DFT results

Ga₄P₃N in P-43m, Se_N defect, 1-in-4 replacement | DFT (PBEsol) (remark: doubtful: it includes the strain energy of another functional's geometry) | substitutional energy -1.10 eV
Si₃Se₂O₄ in C2, B_Si defect (4-fold site), 1-in-9 replacement | PBE+D3(BJ) (remark: doubtful: it includes the strain energy of another functional's geometry) | substitutional energy 1.92 eV
cubic magnesium germanide, In_Mg defect, 1-in-16 replacement | DFT (PBE) (remark: doubtful) | substitutional energy 0.83 eV
Be₂SiGeAs₄ in I-4, Sb_Si defect, 1-in-5 replacement | DFT (PBE) | substitutional energy 1.53 eV
Sc₅InN₆ in P2/m, O_N defect (site 3 of 4), 1-in-12 replacement | MACE-MPA-0+D3(BJ) (machine-learned potential) | substitutional energy -2.98 eV
HfZrSe₃Te in P3m1, S_Te defect, 1-in-4 replacement | r2SCAN meta-GGA (remark: doubtful: it includes the strain energy of another functional's geometry) | substitutional energy -1.28 eV
SrAl₂Si₂ in P-3m1, Y_Sr defect, 1-in-6 replacement | SevenNet-0 (machine-learned potential) | substitutional energy -0.27 eV
In₃PAs₂ in P3m1, S_P defect, 1-in-4 replacement | PBE+D3(BJ) (remark: doubtful: it includes the strain energy of another functional's geometry) | substitutional energy -0.27 eV
NbSiAs in P4/nmm, Al_As defect, 1-in-8 replacement | DFT (PBE) (remark: doubtful: it includes the strain energy of another functional's geometry) | substitutional energy 0.72 eV
CsCl-type ScAg, Mg_Ag defect, 1-in-16 replacement | DFT (PBEsol) | substitutional energy 0.57 eV
KMgP in Cmme, Ca_K defect, -4.5% biaxial strain in the (110) plane (indexed on the ordered cell), 1 in 8 | r2SCAN meta-GGA | substitutional energy 0.91 eV
WMoS2Se2 in P-6m2, Cr substituting for Mo, 1 in 4 | r2SCAN+rVV10 (remark: doubtful: it includes the strain energy of another functional's geometry) | substitutional energy 1.36 eV
SiGe in R3m, As substituting for Ge (site 3 of 5), 1 in 20 | DFT (PBEsol) | substitutional energy 0.41 eV
Ga₄TeSeS₂ in P3m1, Al_Ga defect (site 4 of 4), 1-in-16 replacement | PET-OMat-S+D3(BJ) (machine-learned potential) | substitutional energy -0.48 eV
In₂AlAsSb₂ in P3m1, Cd_In defect (next to 1 As and 3 Sb), 1-in-8 replacement | PET-OMat-S (machine-learned potential) | substitutional energy 0.46 eV
Ti₃W₃C₅ in Cm, Hf_Ti defect (site 1 of 2), 1-in-9 replacement | r2SCAN meta-GGA (remark: doubtful: it includes the strain energy of another functional's geometry) | substitutional energy 0.28 eV
CdSiCTe in P3m1, B_Si defect, 1-in-9 replacement | PBE+D3(BJ) (remark: doubtful: it includes the strain energy of another functional's geometry) | substitutional energy 0.09 eV
InGa3SeS3 in P3m1, As substituting for Se, 1 in 4 | r2SCAN+D4 | substitutional energy 1.78 eV
In3Ga2AlN6 in Cm, Hg substituting for Ga (site 1 of 2), 1 in 6 | r2SCAN+rVV10 | substitutional energy 4.66 eV
HZO (HfZrO₄) in Pc, N_O defect (site 4 of 4), 1-in-16 replacement | DFT (PBE) (remark: doubtful: it includes the strain energy of another functional's geometry) | substitutional energy 5.35 eV
LaRuSi in P4/nmm, Sb_Si defect, 1-in-8 replacement | DFT (PBE) | substitutional energy 0.41 eV
Tl3Al3Se5Te in Cm, Ti substituting for Al (site 3 of 3), 1 in 9 | DFT-LDA (remark: doubtful: it includes the strain energy of another functional's geometry) | substitutional energy 0.93 eV
WSnSe₄ in P-6m2, In_Sn defect, 1-in-4 replacement | PBE+D3(BJ) | substitutional energy -0.18 eV
lithium tin trichloride (LiSnCl₃) in R3c, Hg_Li defect, 1-in-6 replacement | DFT (PBE) | substitutional energy 3.52 eV
Ga₄As₃N in P-43m, Ge_As defect, 1-in-12 replacement | DFT (PBEsol) | substitutional energy 0.98 eV
SnZrGe₂Si₂N₈ in Pm, Sb_Ge defect (site 1 of 2), 1-in-6 replacement | DFT (PBE) | substitutional energy 2.71 eV
CsCo₂As₂ in I4/mmm, Ni_Co defect, 1-in-10 replacement | PET-OMat-S (machine-learned potential) | substitutional energy 0.15 eV
tungsten ditelluride (WTe₂), Mo_W defect in a sheet, 1-in-12 replacement | DFT (PBE) (remark: doubtful: it includes the strain energy of another functional's geometry) | substitutional energy -0.72 eV
gamma-molybdenum monocarbide, W_Mo defect, 1-in-18 replacement | DFT (PBEsol) | substitutional energy -0.01 eV
iron (Fe) in Fm-3m, Cu_Fe defect, 1-in-27 replacement | DFT-LDA (remark: doubtful: it includes the strain energy of another functional's geometry) | substitutional energy 0.72 eV
Zr₂CN in P4/mmm, O_N defect, 1-in-8 replacement | DFT (PBE) | substitutional energy -1.75 eV
GeSi₅ in P-1, C_Ge defect, 1-in-4 replacement | PBE+rVV10L (remark: doubtful: it includes the strain energy of another functional's geometry) | substitutional energy 1.66 eV